First-principles data

1. Ba2CuMoO6 (space group #36): r2SCAN+U incompressibility 115 GPa